Compound; Case; Theory; Remark; Vacuum level at the polarization's positive face minus that at its negative face [eV]
a free-standing (001) film of 6 cation layers cut from polar orthorhombic (Pca21) Hf0.5Zr0.5O2; polar axis c, Hf and Zr in alternate planes, with 1 NH3 taken up on each face per 26 Å² cell, faces named by its polarization as cut; r2SCAN+rVV10; "not checked against measurements; the film left that phase as it relaxed, and what it became depends on the search; sensitive to the arrangement of H"; 0.02